1. Ge(100)-(2×1), with one H on each dimer atom, N atom (in C4H13N2Si; bonded to 2 C and Si; one of 2 alike) of the adsorbed product of the step Ge-H* + SiH(NMe2)3 → Ge-SiH(NMe2)2* + HNMe2, coverage 0.78 per nm²: r²SCAN on r²SCAN+rVV10 geometries (remark: the product may have lower forms) Bader charge of N (ground state) -1.56 e, Bader charge of N (with the core hole, counting its charge) -1.35 e, adsorbate's gain of Bader electrons with the core hole (which overstates the charge transfer) 0.37
2. Si(100)-(2×1), with one OH and one H on each dimer, and every OH on the same side of the row, N atom (in a molecule with no bond to the surface; bonded to C and N; accepting an H bond from O) of intact adsorbed 1,2,4-triazole, coverage 0.85 per nm²: r²SCAN on r²SCAN+rVV10 geometries (remark: the surface is metastable, as it has a lower form) Bader charge of N (ground state) -0.77 e, Bader charge of N (with the core hole, counting its charge) -0.77 e, adsorbate's gain of Bader electrons with the core hole (which overstates the charge transfer) 0.11
3. h-boron nitride [#194], complex of Al substituting for B and C substituting for B, at the measured lattice, charge -1: r2SCAN meta-GGA Bader charge of N (one atom 3.0 Å from the defect's centre) -1.86 e, Bader charge of B (one atom 3.0 Å from the defect's centre) 2.21 e, Bader charge of B (one atom 3.1 Å from the defect's centre) 2.22 e, Bader charge of N (one atom 3.3 Å from the defect's centre) -2.21 e, Bader charge of B (one atom 3.4 Å from the defect's centre) 2.22 e, Bader charge of N (one atom 3.5 Å from the defect's centre) -2.21 e
4. Ru(0001), with a full layer of H in fcc hollows, N atom (in a molecule with no bond to the surface; bonded to H, C and N) of intact adsorbed benzotriazole, coverage 0.99 per nm²: r²SCAN on r²SCAN+rVV10 geometries (remark: a charge-transfer final state, so the main line may lie higher) Bader charge of N (with the core hole, counting its charge) -0.99 e, adsorbate's gain of Bader electrons with the core hole (which overstates the charge transfer) 0.49
5. clean TiN(100) slab, surface N atom (bonded to 5 Ti, and to W of the adsorbate; level with the adsorbate-free surface's top heavy atom) beside the adsorbed product of the step WF6 → WF5* + F*, coverage 0.86 per nm²: r²SCAN on r²SCAN+rVV10 geometries (remark: the program warned about the relaxation's electronic state; the product may have lower forms) Bader charge of N (ground state) -1.83 e, Bader charge of N (with the core hole, counting its charge) -1.53 e
6. α-cristobalite SiO2(101) with 2.4 OSiMe3 and 2.4 OH per nm², N atom (in a molecule with no bond to the surface; bonded to 3 C; one of 2 alike) of intact adsorbed 1,3-dimethylimidazol-2-ylidene, coverage 0.61 per nm²: r²SCAN on r²SCAN+rVV10 geometries (remark: one of several forms of this termination) Bader charge of N (ground state) -1.36 e, Bader charge of N (with the core hole, counting its charge) -1.23 e, adsorbate's gain of Bader electrons with the core hole (which overstates the charge transfer) 0.12
7. added nitrogen atom in amorphous Ta₅₀Si₂₀N₃₀, in one cell, at the most stable site, with nearby atoms Ta 2.08, Ta 2.09, Ta 2.12, Ta 2.14, Ta 2.15 Å away: r2SCAN meta-GGA (remark: a learned potential made the glass) Bader charge of N -1.67 e, rough partial volume of N 5.1 Å³, largest displacement of a host atom (one of Ta) 0.28 Å
8. uncovered (110) face of tungsten, N atom (in NH2; bonded to 2 H, and to 2 W of the surface; one of 2 alike) of the adsorbed product of the step N2H4 → NH2* + NH2* (N2H4 dissociates at its N-N bond), coverage 0.88 per nm²: r²SCAN on r²SCAN+rVV10 geometries (remark: the product may have lower forms) Bader charge of N (ground state) -1.37 e, Bader charge of N (with the core hole, counting its charge) -1.35 e, adsorbate's gain of Bader electrons with the core hole (which overstates the charge transfer) 0.53